DFT results

In3AsSb2 (#164), P-3m1 order with 33% unlike pairs by HSE06 hybrid DFT -> theoretical band gap Eg 0.00 eV